Simulation summary

Calculations on a Se atom occupying a Sb lattice site (next to 1 Ge and 3 Sn) in ordered Sn0.5Ge0.5Sb [R3m, no. 160] (with 12.5% selenium) with DFT-PBEsol yield a cell parameter a of 4.842 Å, a unit-cell edge length c of 18.24 Å, an average distance from the impurity site to the 4 nearest atoms of 2.771 Å and a volume change per atom of -1.448 %.
Calculations on a Zn atom occupying a Ga lattice site in ordered Ga0.5Al0.5Sb [P-4m2, no. 115] (1 of 8 replaced) with DFT-PBE yield a cell parameter a of 4.395 Å, a unit-cell edge length c of 6.216 Å, an average distance from the impurity site to the 4 nearest atoms of 2.655 Å and a volume change per atom of -0.363 %.
With DFT-PBE, we obtain for MgLiP [P-62m] a cell parameter a of 6.548 Å, a unit-cell edge length c of 3.854 Å, a calculated density of 2.166 g/cc, a nearest-neighbor distance averaged over all atoms of 2.563 Å and a minimum atomic pair distance r_min of 2.497 Å.
Calculations on SnGe7Si4 [P3m1] with DFT-r2SCAN yield a cell parameter a of 3.987 Å and a unit-cell edge length c of 19.81 Å.